First-principles data

## Na4Ca2CS2 (P4/mmm)
DFT (PBE) results
minimum optical phonon frequency ω_min at the Γ point (imaginary modes negative): -147.7 cm^-1

## Cd6 S5 Te1 (P3m1)
PET-OMat-S (machine-learned potential) results
minimum optical phonon frequency ω_min at the Γ point (imaginary modes negative): 22.19 cm^-1

## Al1 Ga2 In1 Sb4 (Pm)
PET-OMat-S (machine-learned potential) results
minimum optical phonon frequency ω_min at the Γ point (imaginary modes negative): 30.67 cm^-1

## Al4 As4 Ga1 Sb1 (R3m)
MACE-MPA-0 (machine-learned potential) results
minimum optical phonon frequency ω_min at the Γ point (imaginary modes negative): 40.45 cm^-1

## MgZnO2 (P3m1), -1% biaxial strain in the (10-10) plane
DFT (PBE) results
minimum optical phonon frequency ω_min at the Γ point (imaginary modes negative): 130.2 cm^-1
average high-frequency dielectric constant: 3.756
n_∞ (orientational average): 1.938

## C1 O8 Si3 (Cmmm)
SevenNet-l3i5 (machine-learned potential) results
remark: doubtful: it relaxed to a cell whose proportions differ from the given one's by over 8%
minimum optical phonon frequency ω_min at the Γ point (imaginary modes negative): -403.6 cm^-1

## Hf1 O8 Si2 Zr1 (Pmmm), on the lattice of HfZrGe2O8
DFT (PBE) results
minimum optical phonon frequency ω_min at the Γ point (imaginary modes negative): -318.1 cm^-1

## Hf1 Mo1 N5 Ti3 (R3m)
SevenNet-l3i5 (machine-learned potential) results
minimum optical phonon frequency ω_min at the Γ point (imaginary modes negative): -131.0 cm^-1

## Ca1 O6 Sr1 Ti2 (I-42m)
r2SCAN meta-GGA results
minimum optical phonon frequency ω_min at the Γ point (imaginary modes negative): -92.02 cm^-1

## ordered ZnSe₀.₅S₀.₅ (P3m1), +2% uniaxial strain along [11-20]
r2SCAN+D3(BJ)-ATM results
minimum optical phonon frequency ω_min at the Γ point (imaginary modes negative): 46.09 cm^-1
average high-frequency dielectric constant: 5.842
n_∞ (orientational average): 2.417

## S3 Sn1 Sr1 (P6₃mc)
DFT (PBE) results
minimum optical phonon frequency ω_min at the Γ point (imaginary modes negative): -127.3 cm^-1

## Se5 Te1 Zn6 (R3)
Stillinger-Weber (force field) results
minimum optical phonon frequency ω_min at the Γ point (imaginary modes negative): 79.64 cm^-1

## Hf1 N8 Si5 (F-43m)
DFT (PBEsol) results
minimum optical phonon frequency ω_min at the Γ point (imaginary modes negative): 194.8 cm^-1
average high-frequency dielectric constant: 6.198
n_∞ (orientational average): 2.490
linear birefringence (e-ray index minus o-ray index): 0.000

## C2 Ta1 Zr1 (P4/mmm), +4.5% shear strain between [001] and [110]
DFT (PBEsol) results
minimum optical phonon frequency ω_min at the Γ point (imaginary modes negative): 187.9 cm^-1

## Nb1 S4 Ti1 (Pmn2₁)
MACE-MPA-0 (machine-learned potential) results
remark: doubtful: it relaxed to a cell whose proportions differ from the given one's by over 8%
minimum optical phonon frequency ω_min at the Γ point (imaginary modes negative): 61.48 cm^-1

## S1 Se1 Sn1, two-dimensional structure, +3% biaxial strain in its plane
DFT (PBEsol) results
minimum optical phonon frequency ω_min at the Γ point (imaginary modes negative): 131.6 cm^-1

## KIn2Cl3 (Immm)
DFT (PBE) results
minimum optical phonon frequency ω_min at the Γ point (imaginary modes negative): -47.73 cm^-1

## Al1 In2 N3 (Imm2), -2.4% uniaxial strain along [001]
SevenNet-l3i5+D3(BJ) (machine-learned potential) results
minimum optical phonon frequency ω_min at the Γ point (imaginary modes negative): 110.0 cm^-1

## Ag3 Hf1 (P6₃/mmc)
DFT (PBEsol) results
minimum optical phonon frequency ω_min at the Γ point (imaginary modes negative): 17.90 cm^-1

## ordered NiSe₀.₅S₀.₅ (P-6m2)
DFT (PBE) results
minimum optical phonon frequency ω_min at the Γ point (imaginary modes negative): 87.31 cm^-1

## rutile SnO₂ (P4₂/mnm), +1.5% biaxial strain in the (001) plane
rigid-ion Morse (force field) results
minimum optical phonon frequency ω_min at the Γ point (imaginary modes negative): 168.5 cm^-1

## orthorhombic BaPbO₃, +1% uniaxial strain along [100]
r2SCAN meta-GGA results
minimum optical phonon frequency ω_min at the Γ point (imaginary modes negative): 50.52 cm^-1

## Al2PAs (R3m)
DFT (PBEsol) results
minimum optical phonon frequency ω_min at the Γ point (imaginary modes negative): 85.14 cm^-1

## Ge1 Ni1 Pt1 Si1 (Pm)
PET-OMat-S (machine-learned potential) results
minimum optical phonon frequency ω_min at the Γ point (imaginary modes negative): 68.85 cm^-1